{"compound": "VMoRu", "space_group": "P4/nmm", "system": "(100) facet, 12.1 Å thick", "method": "r²SCAN+SOC", "remark": "doubtful: it includes the strain energy of another functional's geometry", "surface energy σ [J/m²]": 3.07}
{"compound": "ScPdIn2", "space_group": "Cmcm", "system": "(001) facet, 10.9 Å thick", "method": "HSE06", "remark": "doubtful: it includes the strain energy of another functional's geometry", "surface energy σ [J/m²]": 1.33}
{"compound": "chalcopyrite CuGaS2", "system": "Pd substitutional on Cu (Pd_Cu), substitution level 1/8", "method": "HSE06", "total magnetic moment per cell [μ_B]": 1, "maximum local spin moment [μ_B]": 0.500}
{"compound": "V2CoNi2Si4", "space_group": "I4mm", "method": "MACE-MPA-0 (machine-learned potential)", "E_f [eV/atom]": -0.19}
{"compound": "HfZrSe2Te2", "space_group": "Pm", "method": "PET-OMat-S (machine-learned potential)", "remark": "doubtful: it includes the strain energy of another functional's geometry", "E_f [eV/atom]": -1.10}
{"compound": "Zn7S4Se3", "space_group": "R3", "method": "HSE06", "lattice parameter a [Å]": 10.37, "lattice parameter c [Å]": 9.600}
{"compound": "HfAuAl", "space_group": "P-6m2", "system": "(11-20) facet, 8.8 Å thick", "method": "PBEsol", "electron work function [eV]": 4.63}
{"compound": "shandite-type Pd3Tl2S2", "method": "MVS", "mean density of states in a window of roughly ±0.4 eV centred on EF [states/eV per atom]": 0.489}
{"compound": "CoSb2-type IrN2", "system": "Ru substitutional on Ir (Ru_Ir), substitution level 1/12", "method": "r2SCAN", "energy of substitution [eV]": 0.04}
{"compound": "La2Ru2Ir2AsP3", "space_group": "C2", "method": "r2SCAN", "avg. distance from As to its 4 NNs [Å]": 2.461, "avg. distance from P to its 4 NNs [Å]": 2.327}
{"compound": "Ca2Pt3PdSi4", "space_group": "C222", "system": "neutral native Pt interstitial (Pt_i), supercell of 30 atoms", "method": "SCAN+rVV10", "mean density of states in a window of roughly ±0.4 eV centred on EF [states/eV per atom]": 0.386}
{"compound": "ScCuOS", "space_group": "R-3m", "system": "(11-20) facet, 5.4 Å thick", "method": "HISS", "EA [eV]": 2.83}